DFT results

formula	symmetry	case	method	remark	result
zinc-blende ZnS	-	sulfur divacancy (Vac(S)–Vac(S)), global-minimum configuration found for each charge state	HSE	it may have changed its form; not checked against measurements	change in formation energy at a hydrostatic volume change of -1.5% (charge -2, Fermi level at the valence band top) -317 meV; change in formation energy at +2% biaxial strain in the (001) plane in the most favourable orientation (charge -2, Fermi level at the valence band top) -47 meV
m-ZrO2	-	Sb dopant on a Zr site (Sb(Zr)), global-minimum configuration found for each charge state	HSE	not checked against measurements	change in formation energy at a hydrostatic volume change of -1.5% (charge -1, Fermi level at the valence band top) 188 meV; change in formation energy at a hydrostatic volume change of +1.5% (charge -1, Fermi level at the valence band top) -174 meV; change in formation energy at -2% biaxial strain in the (001) plane (charge -1, Fermi level at the valence band top) 339 meV; change in formation energy at +2% biaxial strain in the (001) plane (charge -1, Fermi level at the valence band top) -334 meV; change in formation energy at -1% strain under uniaxial stress along [100] (charge -1, Fermi level at the valence band top) 88 meV; change in formation energy at +1% strain under uniaxial stress along [100] (charge -1, Fermi level at the valence band top) -91 meV
low quartz (SiO2)	-	Cr dopant on a Si site (Cr(Si)), global-minimum configuration found for each charge state	HSE	the supercell may bias an open shell's anisotropy; not checked against measurements	change in formation energy at a hydrostatic volume change of -1.5% (charge 0) 18 meV; change in formation energy at a hydrostatic volume change of +1.5% (charge 0) -17 meV; change in formation energy at -2% biaxial strain in the (001) plane (charge 0) 42 meV; change in formation energy at +2% biaxial strain in the (001) plane (charge 0) -39 meV; change in formation energy at -1% strain under uniaxial stress along [100] in the most favourable orientation (charge 0) 0 meV; change in formation energy at +1% strain under uniaxial stress along [100] in the most favourable orientation (charge 0) -16 meV
diamond cubic Si	Fd-3m	Pt at a substitutional site (Pt(Si)), global-minimum configuration found for each charge state	HSE	-	change in formation energy at a hydrostatic volume change of -1.5% (charge +2, Fermi level at the valence band top) -5 meV; change in formation energy at a hydrostatic volume change of +1.5% (charge +2, Fermi level at the valence band top) 6 meV
InGaZnO4	P2/m	F on O's site next to interstitial F, with its cations ordered, in its lowest form at each charge	HSE	not checked against measurements	change in formation energy at a hydrostatic volume change of -1.5% (charge 0) 171 meV; change in formation energy at a hydrostatic volume change of +1.5% (charge 0) -174 meV; change in formation energy at -2% biaxial strain in the (001) plane (charge 0) 458 meV; change in formation energy at +2% biaxial strain in the (001) plane (charge 0) -412 meV; change in formation energy at -1% strain under uniaxial stress along [100] (charge 0) 59 meV; change in formation energy at +1% strain under uniaxial stress along [100] (charge 0) -55 meV
wurtzite AlN	-	O dopant on a N site next to a Li dopant on an Al site (O(N)–Li(Al)), global-minimum configuration found for each charge state	HSE	the spin is unsure; not checked against measurements	change in formation energy at a hydrostatic volume change of -1.5% (charge +1, Fermi level at the valence band top) 51 meV; change in formation energy at a hydrostatic volume change of +1.5% (charge +1, Fermi level at the valence band top) -59 meV; change in formation energy at -2% biaxial strain in the (001) plane (charge +1, Fermi level at the valence band top) -57 meV; change in formation energy at +2% biaxial strain in the (001) plane (charge +1, Fermi level at the valence band top) -27 meV; change in formation energy at -1% strain under uniaxial stress along [100] in the most favourable orientation (charge +1, Fermi level at the valence band top) -40 meV; change in formation energy at +1% strain under uniaxial stress along [100] in the most favourable orientation (charge +1, Fermi level at the valence band top) -13 meV
hexagonal La2O3	-	vanadium dopant on a La site, global-minimum configuration found for each charge state	HSE	not checked against measurements	change in formation energy at a hydrostatic volume change of -1.5% (charge +2, Fermi level at the valence band top) 63 meV; change in formation energy at a hydrostatic volume change of +1.5% (charge +2, Fermi level at the valence band top) -83 meV; change in formation energy at -2% biaxial strain in the (001) plane (charge +2, Fermi level at the valence band top) -321 meV; change in formation energy at +2% biaxial strain in the (001) plane (charge +2, Fermi level at the valence band top) 338 meV; change in formation energy at -1% strain under uniaxial stress along [100] in the most favourable orientation (charge +2, Fermi level at the valence band top) 37 meV; change in formation energy at +1% strain under uniaxial stress along [100] in the most favourable orientation (charge +2, Fermi level at the valence band top) 51 meV
β-Si3N4	-	H interstitial next to a C dopant on a Si site (H(i)–C(Si)), global-minimum configuration found for each charge state	HSE	not checked against measurements	change in formation energy at a hydrostatic volume change of -1.5% (charge -3, Fermi level at the valence band top) 122 meV; change in formation energy at a hydrostatic volume change of +1.5% (charge -3, Fermi level at the valence band top) -143 meV; change in formation energy at -2% biaxial strain in the (001) plane (charge -3, Fermi level at the valence band top) 160 meV; change in formation energy at +2% biaxial strain in the (001) plane (charge -3, Fermi level at the valence band top) -461 meV; change in formation energy at -1% strain under uniaxial stress along [100] in the most favourable orientation (charge -3, Fermi level at the valence band top) -128 meV; change in formation energy at +1% strain under uniaxial stress along [100] in the most favourable orientation (charge -3, Fermi level at the valence band top) -142 meV
zinc-blende SiGe	F-43m	O interstitial next to the H interstitial (O(i)–H(i)), ordered alloy, lowest-energy configuration for each charge state	HSE	not checked against measurements	change in formation energy at a hydrostatic volume change of -1.5% (charge -1, Fermi level at the valence band top) 92 meV; change in formation energy at a hydrostatic volume change of +1.5% (charge -1, Fermi level at the valence band top) -93 meV; change in formation energy at -2% biaxial strain in the (001) plane in the most favourable orientation (charge -1, Fermi level at the valence band top) 45 meV; change in formation energy at +2% biaxial strain in the (001) plane in the most favourable orientation (charge -1, Fermi level at the valence band top) -344 meV; change in formation energy at -1% strain under uniaxial stress along [110] in the most favourable orientation (charge -1, Fermi level at the valence band top) -83 meV; change in formation energy at +1% strain under uniaxial stress along [110] in the most favourable orientation (charge -1, Fermi level at the valence band top) -130 meV
monoclinic Ga2O3	-	O interstitial (O(i)), global-minimum configuration found for each charge state	HSE	not checked against measurements	change in formation energy at a hydrostatic volume change of -1.5% (charge 0) 151 meV; change in formation energy at a hydrostatic volume change of +1.5% (charge 0) -145 meV; change in formation energy at -2% biaxial strain in the (001) plane (charge 0) 288 meV; change in formation energy at +2% biaxial strain in the (001) plane (charge 0) -274 meV; change in formation energy at -1% strain under uniaxial stress along [100] (charge 0) -4 meV; change in formation energy at +1% strain under uniaxial stress along [100] (charge 0) 4 meV
4H-SiC	-	B dopant on a Si site next to a B dopant on a C site (B(Si)–B(C)), global-minimum configuration found for each charge state	HSE	not checked against measurements	change in formation energy at a hydrostatic volume change of -1.5% (charge 0) -4 meV; change in formation energy at a hydrostatic volume change of +1.5% (charge 0) -2 meV; change in formation energy at -2% biaxial strain in the (001) plane (charge 0) -91 meV; change in formation energy at +2% biaxial strain in the (001) plane (charge 0) -30 meV; change in formation energy at -1% strain under uniaxial stress along [100] in the most favourable orientation (charge 0) -24 meV; change in formation energy at +1% strain under uniaxial stress along [100] in the most favourable orientation (charge 0) -6 meV
bixbyite In2O3	Ia-3	Pd on In's site, in its lowest form at each charge	HSE	the supercell may bias an open shell's anisotropy; not checked against measurements	change in formation energy at a hydrostatic volume change of -1.5% (charge 0) -60 meV; change in formation energy at a hydrostatic volume change of +1.5% (charge 0) 57 meV; change in formation energy at -2% biaxial strain in the (001) plane in the most favourable orientation (charge 0) -122 meV; change in formation energy at +2% biaxial strain in the (001) plane in the most favourable orientation (charge 0) 6 meV; change in formation energy at -1% strain under uniaxial stress along [110] in the most favourable orientation (charge 0) -46 meV; change in formation energy at +1% strain under uniaxial stress along [110] in the most favourable orientation (charge 0) -11 meV
α-Al2O3	-	Rh dopant on an Al site (Rh(Al)), global-minimum configuration found for each charge state	HSE	the supercell may bias an open shell's anisotropy; not checked against measurements	change in formation energy at a hydrostatic volume change of -1.5% (charge -1, Fermi level at the valence band top) 229 meV; change in formation energy at a hydrostatic volume change of +1.5% (charge -1, Fermi level at the valence band top) -223 meV; change in formation energy at -2% biaxial strain in the (001) plane (charge -1, Fermi level at the valence band top) 401 meV; change in formation energy at +2% biaxial strain in the (001) plane (charge -1, Fermi level at the valence band top) -639 meV; change in formation energy at -1% strain under uniaxial stress along [100] in the most favourable orientation (charge -1, Fermi level at the valence band top) 41 meV; change in formation energy at +1% strain under uniaxial stress along [100] in the most favourable orientation (charge -1, Fermi level at the valence band top) -141 meV
bcc Fe	Im-3m	vanadium (V, which isn't a vacancy) on Fe's site	RPBE	this method missed its lab check	change in formation energy at a hydrostatic volume change of -1.5% 50 meV; change in formation energy at a hydrostatic volume change of +1.5% -50 meV; change in formation energy at -2% biaxial strain in the (110) plane 89 meV; change in formation energy at +2% biaxial strain in the (110) plane -57 meV; change in formation energy at -1% strain under uniaxial stress along [100] 11 meV; change in formation energy at +1% strain under uniaxial stress along [100] -9 meV
alpha-Ge	-	Ta at a substitutional site (Ta(Ge)), global-minimum configuration found for each charge state	HSE	-	change in formation energy at a hydrostatic volume change of -1.5% (charge 0) 65 meV; change in formation energy at a hydrostatic volume change of +1.5% (charge 0) -62 meV; change in formation energy at -2% biaxial strain in the (001) plane in the most favourable orientation (charge 0) 28 meV; change in formation energy at +2% biaxial strain in the (001) plane in the most favourable orientation (charge 0) -167 meV; change in formation energy at -1% strain under uniaxial stress along [110] in the most favourable orientation (charge 0) 8 meV; change in formation energy at +1% strain under uniaxial stress along [110] in the most favourable orientation (charge 0) -38 meV
anatase (TiO2)	-	Ti vacancy defect (Vac(Ti)), global-minimum configuration found for each charge state	HSE	a doubtful state; the supercell may bias an open shell's anisotropy; not checked against measurements	change in formation energy at a hydrostatic volume change of -1.5% (charge 0) 130 meV; change in formation energy at -2% biaxial strain in the (001) plane (charge 0) -51 meV; change in formation energy at -1% strain under uniaxial stress along [100] in the most favourable orientation (charge 0) -1 meV; change in formation energy at +1% strain under uniaxial stress along [100] in the most favourable orientation (charge 0) -62 meV
rock-salt TiC	Fm-3m	vanadium (V, which isn't a vacancy) on Ti's site	GGA-PBEsol	not checked against measurements	change in formation energy at a hydrostatic volume change of -1.5% -69 meV; change in formation energy at a hydrostatic volume change of +1.5% 67 meV; change in formation energy at -2% biaxial strain in the (001) plane -151 meV; change in formation energy at +2% biaxial strain in the (001) plane 130 meV; change in formation energy at -1% strain under uniaxial stress along [100] -30 meV; change in formation energy at +1% strain under uniaxial stress along [100] 27 meV
monoclinic HfO2	P21/c	H interstitial next to a C dopant on an O site (H(i)–C(O)), global-minimum configuration found for each charge state	HSE	not checked against measurements	change in formation energy at a hydrostatic volume change of -1.5% (charge -1, Fermi level at the valence band top) 135 meV; change in formation energy at a hydrostatic volume change of +1.5% (charge -1, Fermi level at the valence band top) -113 meV; change in formation energy at -2% biaxial strain in the (001) plane (charge -1, Fermi level at the valence band top) 241 meV; change in formation energy at +2% biaxial strain in the (001) plane (charge -1, Fermi level at the valence band top) -174 meV; change in formation energy at -1% strain under uniaxial stress along [100] (charge -1, Fermi level at the valence band top) 53 meV; change in formation energy at +1% strain under uniaxial stress along [100] (charge -1, Fermi level at the valence band top) -49 meV
C	Fd-3m	Ti at a substitutional site (Ti(C)), global-minimum configuration found for each charge state	HSE	a doubtful electronic state	change in formation energy at a hydrostatic volume change of -1.5% (charge +1, Fermi level at the valence band top) 494 meV; change in formation energy at a hydrostatic volume change of +1.5% (charge +1, Fermi level at the valence band top) -484 meV; change in formation energy at +1% strain under uniaxial stress along [110] in the most favourable orientation (charge +1, Fermi level at the valence band top) -360 meV
MgO	Fm-3m	Pd on Mg's site, in its lowest form at each charge	HSE	the supercell may bias an open shell's anisotropy; not checked against measurements	change in formation energy at a hydrostatic volume change of -1.5% (charge 0) 88 meV; change in formation energy at a hydrostatic volume change of +1.5% (charge 0) -83 meV; change in formation energy at -2% biaxial strain in the (001) plane in the most favourable orientation (charge 0) 181 meV; change in formation energy at +2% biaxial strain in the (001) plane in the most favourable orientation (charge 0) -132 meV; change in formation energy at -1% strain under uniaxial stress along [110] in the most favourable orientation (charge 0) 37 meV; change in formation energy at +1% strain under uniaxial stress along [110] in the most favourable orientation (charge 0) -37 meV
wurtzite GaN	P63mc	interstitial N, in its lowest form at each charge	HSE	not checked against measurements	change in formation energy at a hydrostatic volume change of -1.5% (charge -1, Fermi level at the valence band top) 236 meV; change in formation energy at a hydrostatic volume change of +1.5% (charge -1, Fermi level at the valence band top) -230 meV; change in formation energy at -2% biaxial strain in the (001) plane (charge -1, Fermi level at the valence band top) 515 meV; change in formation energy at +2% biaxial strain in the (001) plane (charge -1, Fermi level at the valence band top) -681 meV; change in formation energy at -1% strain under uniaxial stress along [100] in the most favourable orientation (charge -1, Fermi level at the valence band top) -25 meV; change in formation energy at +1% strain under uniaxial stress along [100] in the most favourable orientation (charge -1, Fermi level at the valence band top) -168 meV
tetragonal rutile SnO2	-	O vacancy defect next to a N dopant on an O site (Vac(O)–N(O)), global-minimum configuration found for each charge state	HSE	the supercell may bias an open shell's anisotropy; not checked against measurements	change in formation energy at a hydrostatic volume change of -1.5% (charge +2, Fermi level at the valence band top) 72 meV; change in formation energy at a hydrostatic volume change of +1.5% (charge +2, Fermi level at the valence band top) -82 meV; change in formation energy at -2% biaxial strain in the (001) plane (charge +2, Fermi level at the valence band top) -21 meV; change in formation energy at +2% biaxial strain in the (001) plane (charge +2, Fermi level at the valence band top) -64 meV; change in formation energy at -1% strain under uniaxial stress along [100] (charge +2, Fermi level at the valence band top) -4 meV; change in formation energy at +1% strain under uniaxial stress along [100] (charge +2, Fermi level at the valence band top) -11 meV
B2 NiAl	Pm-3m	vanadium dopant on a Ni site	GGA-PBEsol	not checked against measurements	change in formation energy at a hydrostatic volume change of -1.5% 98 meV; change in formation energy at a hydrostatic volume change of +1.5% -95 meV; change in formation energy at -2% biaxial strain in the (001) plane 52 meV; change in formation energy at +2% biaxial strain in the (001) plane -131 meV; change in formation energy at -1% strain under uniaxial stress along [100] 9 meV; change in formation energy at +1% strain under uniaxial stress along [100] -17 meV
theta-CuAl2	I4/mcm	Nb dopant on a Cu site (Nb(Cu))	GGA-PBEsol	not checked against measurements	change in formation energy at a hydrostatic volume change of -1.5% 146 meV; change in formation energy at a hydrostatic volume change of +1.5% -139 meV; change in formation energy at -2% biaxial strain in the (001) plane 244 meV; change in formation energy at +2% biaxial strain in the (001) plane -229 meV; change in formation energy at -1% strain under uniaxial stress along [100] 35 meV; change in formation energy at +1% strain under uniaxial stress along [100] -38 meV
rock-salt TaC	Fm-3m	Ga dopant on a Ta site (Ga(Ta))	GGA-PBEsol	not checked against measurements	change in formation energy at a hydrostatic volume change of -1.5% -25 meV; change in formation energy at a hydrostatic volume change of +1.5% 17 meV; change in formation energy at -2% biaxial strain in the (001) plane -113 meV; change in formation energy at +2% biaxial strain in the (001) plane -9 meV; change in formation energy at -1% strain under uniaxial stress along [100] -18 meV; change in formation energy at +1% strain under uniaxial stress along [100] 1 meV
B4 ZnO	-	As dopant on an O site (As(O)), global-minimum configuration found for each charge state	HSE	not checked against measurements	change in formation energy at a hydrostatic volume change of -1.5% (charge 0) 228 meV; change in formation energy at a hydrostatic volume change of +1.5% (charge 0) -224 meV; change in formation energy at -2% biaxial strain in the (001) plane (charge 0) 226 meV; change in formation energy at +2% biaxial strain in the (001) plane (charge 0) -400 meV; change in formation energy at -1% strain under uniaxial stress along [100] in the most favourable orientation (charge 0) 4 meV; change in formation energy at +1% strain under uniaxial stress along [100] in the most favourable orientation (charge 0) -60 meV